Calculated properties

r2SCAN meta-GGA gives La2CrVS6 (P2_1/c) a compression modulus of 86 GPa.

r2SCAN meta-GGA gives Ti3Nb2Mo2 (C2/m) a compression modulus of 162 GPa.

r2SCAN meta-GGA gives Mg4RhPt3 (I4/mmm) a compression modulus of 134 GPa.

r2SCAN meta-GGA gives Ta3Ni4Si4 (Immm) a compression modulus of 228 GPa.